First-principles data

Sc₂Zr₂Ag [I4/mmm, no. 139]; HSE03; calculated electronic band gap: 0.00 eV
CaLaPdCu [F4̄3m, no. 216]; DFT-LDA; formation energy: -0.40 eV atom⁻¹
SrAl₂HfO₆ [R3, no. 146]; HISS; calculated electronic band gap: 7.42 eV
Y5Zn [P4/mmm]; DFT-LDA; volume per atom: 26.7 A^3/atom